First-principles data

According to r²SCAN, Nb2AsP [Cm] has a volume of 17 Å³/atom. At the HSE06 level, a neutral Ag-on-Au antisite (next to 8 Au and 4 Cu) in Au5Ag2Cu [C2/m] (32-atom cell) shows a density of states within about 0.4 eV of the Fermi level of 0.242 states/eV per atom. At the rMS-RPBEl level, the (001) surface of AuHf [P4/nmm] (12.5 Å film) (remark: doubtful: it includes the strain energy of another functional's geometry) shows a surface energy of 2.4 J/m2. According to HSE06, Zr_Ta (next to 12 Cr, 3 Hf and 1 Ta) in AlCr8HfTa2 [P3m1, #156] (site fraction 1/6) has a density of states within about 0.4 eV of the Fermi level of 0.509 states/eV per atom. At the optPBE-vdW level, Si_Sb in ordered AlAs0.5Sb0.5 [C2/m, #12] (site fraction 1/18) shows a density of states within about 0.4 eV of the Fermi level of 0.374 states/eV per atom. At the r2SCAN+D3(BJ) level, B4H16LiY [P-42m, #111] (remark: doubtful) shows a lattice constant c of 5.446 Å. According to r²SCAN, GaMg14Nb [P-6m2, #187] has a density of states within about 0.4 eV of the Fermi level of 0.431 states/eV per atom. According to optB88-vdW, Co3SiTi2(10-10) surface [P63/mmc, #194] (8.3 Å thick layer) (remark: doubtful: it includes the strain energy of another functional's geometry) has a surface energy of 2.9 J/m2. According to PBEsol, a slab model of the (001) surface of InO4V (thickness ≈ 7 Å, S substituted for the outermost O) has a work function of 5.2 eV. According to rVV10, a 2D form of Cr2O11Ta2 [R-3m, #166] (1 monolayer) has a formation energy of -2.4 eV/atom. At the LDA level, MgMnSe2 [P-4m2, #115] shows a volume of 24 Å³/atom. According to PBEsol, Fe4Zn3 [I4/mmm, #139] (remark: without LO-TO splitting) has a highest zone-center phonon of 252 cm-1.